Calculated properties

AlRu, (110) film, about 8 Å thick by DFT (LDA) → vacuum work function 4.95 eV
Al₂Cu₃ (001) surface [#12], d_slab = 8.5 Å by DFT-PBE → vacuum work function 4.24 eV
NiCoFe₂ (100) surface [#51], d_slab = 7.0 Å by DFT-PBEsol → vacuum work function 4.73 eV
NiCoB₂ (010) surface [#38], d_slab = 4.3 Å by DFT-r2SCAN → vacuum work function 4.83 eV
NiPtSi₂ (010) surface [#26], d_slab = 5.9 Å by DFT-r2SCAN → vacuum work function 4.77 eV
ordered CoGe₀.₅Si₀.₅ (100) surface [#4], d_slab = 9.0 Å by DFT-PBEsol → vacuum work function 4.59 eV
scandium nitride, film, in (001) orientation,, ~11 Å thick, outermost Sc replaced by Ti by WC → vacuum work function 3.09 eV
CoFe₄ (001) surface [#139], d_slab = 21.1 Å by DFT (LDA) → vacuum work function 4.35 eV
ZrPtSi [Pnma], (010) surface, 3.9 Å film by DFT-PBE → vacuum work function 4.30 eV
ZrTiN2 [C2/m], (010) surface, 14.0 Å film by DFT-PBEsol → vacuum work function 2.83 eV
ordered Hf₀.₅Ti₀.₅N (112̄0) surface [#187], d_slab = 7.6 Å by DFT-PBEsol → vacuum work function 3.89 eV
Cd₂LaCa (110) surface [#225], d_slab = 5.4 Å by DFT-r2SCAN → vacuum work function 3.26 eV
HfWO4 [Cmmm], (010) surface, 3.5 Å film by DFT (LDA) → vacuum work function 4.91 eV
CuMgAs (001) surface [#129], d_slab = 19.0 Å by RPBE → vacuum work function 3.17 eV
W2B [I4/mcm], (101) surface, 5.4 Å film by DFT-PBEsol → vacuum work function 4.37 eV
ordered Sc₀.₅In₀.₅N (112̄0) surface [#166], d_slab = 8.2 Å by DFT-PBE → vacuum work function 4.01 eV
Ba4Sr, (100) film, about 11 Å thick ({210} on the underlying cubic axes), with La for the outermost Ba by DFT-PBEsol → vacuum work function 2.64 eV
3R-niobium disulfide, 2D sheet, 2 monolayers by DFT (LDA) → vacuum work function 6.37 eV
Cs₂GeCS (112̄0) surface [#187], d_slab = 3.6 Å by PBE+D3(BJ) → vacuum work function 3.63 eV
nickel monoaluminide, film, in (110) orientation,, ~8 Å thick, outermost Al replaced by Mn by DFT-PBEsol → vacuum work function 4.78 eV
Sn₂SiC (112̄0) surface [#160], d_slab = 5.8 Å by DFT (LDA) → vacuum work function 4.77 eV
PdCoFe₂ (110) surface [#123], d_slab = 5.8 Å by DFT-PBE → vacuum work function 4.69 eV
Hf4S3Te4Se, sheet by DFT-PBEsol → vacuum work function 4.97 eV
Si2CGe [R3m], (11-20) surface, 6.7 Å film by DFT-PBEsol → vacuum work function 4.54 eV